DFT results

rev-vdW-DF2//r²SCAN+rVV10 gives the reaction O-H* + Ru(EtCp)(NC4H4) → O-Ru(NC4H4)* + EtCpH (Ru(EtCp)(NC4H4) = (ethylcyclopentadienyl)(pyrrolyl)ruthenium) on amorphous SiO2 with 4.1 OH/nm² (1.45 nm² cell) (remark: not checked against measurements; one patch of a glass that a learned potential made; the reference surface relaxed to a lower form; the slab has a lower form) a reaction energy with the products still adsorbed, referenced to the separated reactants of 0.10 eV, a net reaction energy with reactants and products at infinite separation of 2.21 eV, an energy of the separated products relative to the separated reactants, with surface annealing of 1.74 eV and a gaseous product desorption energy of 2.11 eV. rev-vdW-DF2 predicts that the dissociation of adsorbed MoO(C6H6) into adsorbed Mo(C6H6) and O on Mo(111) (remark: this method puts whole depositions too far uphill) has an energy of reaction with all species adsorbed separately of 0.03 eV. RPBE//rev-vdW-DF2 gives the step BF* + H* → HF* + B* on the (111) facet of Rh (remark: not checked against measurements) an energy of reaction with all species adsorbed separately of 2.08 eV. RPBE//rev-vdW-DF2 predicts that the reaction CH3CC* → CH2CC* + H* on Al-terminated RuAl(100) (remark: not checked against measurements) has an energy of reaction with all species adsorbed separately of 0.36 eV. optB88-vdW//rev-vdW-DF2 predicts that the decomposition of CHOH* to HCO* and H* on the Sc/Si-terminated (010) surface of ScSi indexed with c < a < b (remark: not checked against measurements; the program warned about an electronic state) has an energy of reaction with all species adsorbed separately of -1.44 eV. RPBE//rev-vdW-DF2 predicts that the dissociation of adsorbed SiF2(CH3)2 into adsorbed SiF(CH3)2 and F on Ru(0001) (remark: not checked against measurements) has an energy of reaction with all species adsorbed separately of 0.85 eV. HSE06-D3(BJ)//r²SCAN+rVV10 gives the reaction Si(nPr)(OMe)3 → Si(nPr)(OMe)2* + OMe* (with further changes of bonds; Si(nPr)(OMe)3 = trimethoxy(propyl)silane) on amorphous HfO2 with 6.7 OH/nm² (1.19 nm² cell) (remark: not checked against measurements; one patch of a glass that a learned potential made; other bonds change too) a reaction energy with the products still adsorbed, referenced to the separated reactants of -1.99 eV. HSE06-D3(BJ)//r²SCAN+rVV10 with a ωB97M-V cluster correction predicts that the etch step F2(g) → F (on the site's neighbour H) + F (on the site's own Si), with the surface's Si-H parted, which frees HF (the first reaction of F2 near the Si-Si back bond of (*Si)(*SiH)2SiH) on Si(110):H (1 H per top Si) (1.25 nm² cell) (remark: not checked against measurements) has an energy of reaction (infinitely separated reactants to product) of -6.83 eV. rev-vdW-DF2//r²SCAN+rVV10 predicts that the ligand transfer F* + Al(CH3)3 → CH3* + AlF(CH3)2, which hands CH3 to a top Li atom (originally bonded to 5 F) on LiF(100) (1.18 nm² cell) (remark: not checked against measurements; the ligand ends on another atom) has a reaction energy ΔE = E(separated products) − E(separated reactants) of 1.48 eV. optB88-vdW//r²SCAN+rVV10 gives the reaction [C2H3O2]* + Ru(tmm)(CO)3 → [C2H3O2]Ru(tmm)(CO)2* + CO (Ru(tmm)(CO)3 = tricarbonyl(trimethylenemethane)ruthenium) at a full inhibitor layer of acetic acid (bound by AcOH → C2H3O2* + ½ H2; 7.4 per nm²) on bare W(110) slab (1.48 nm² cell) (remark: not checked against measurements) a reaction energy with the products still adsorbed, referenced to the separated reactants of 0.57 eV and a net reaction energy with reactants and products at infinite separation of 0.76 eV. rev-vdW-DF2 predicts that the reaction SiH2F2* → SiH2F* + F* on Si-terminated MnP-type RhSi(011) (axes b < a < c) (remark: not checked against measurements) has an energy of reaction with all species adsorbed separately of -0.91 eV. RPBE//r²SCAN+rVV10 predicts that the reaction O-H* + Hf(NO3)4 → O-Hf(NO3)3* + HNO3 on O-terminated TiN(111) with 1 ML O on the sites of the next N layer and H on 1/3 of the O atoms (0.93 nm² cell) (remark: not checked against measurements) has a net reaction energy with reactants and products at infinite separation of 0.63 eV and an energy of the separated products relative to the separated reactants, with surface annealing of 0.46 eV. r²SCAN+rVV10//rev-vdW-DF2 gives the reaction (Cp)* → cyclo[CCHCHCHCH]* + H* on Si-terminated C49-TiSi2(021) (axes a < c < b) (remark: not checked against measurements) an energy of reaction with all species adsorbed separately of -0.32 eV. r²SCAN+rVV10//rev-vdW-DF2 gives the decomposition of chemisorbed or physisorbed RhCl(PF3) to surface-bound Rh(PF3) and Cl on Al/Rh-terminated RhAl(110) (remark: this method puts whole depositions too far uphill) an energy of reaction with all species adsorbed separately of 0.15 eV. r²SCAN+rVV10//rev-vdW-DF2 gives the reaction Ir(CH2CHCHCH2)(Cp)* + H* → Ir(CH2CHCHCH2)* + CpH* on Ir(111) (remark: this method puts whole depositions too far uphill) an energy of reaction with all species adsorbed separately of -2.76 eV. rev-vdW-DF2 predicts that adsorbed MoI4 + adsorbed H → adsorbed MoI3 + adsorbed HI on Si-terminated Mo3Si(110) (remark: this method puts whole depositions too far uphill) has an energy of reaction with all species adsorbed separately of 0.10 eV.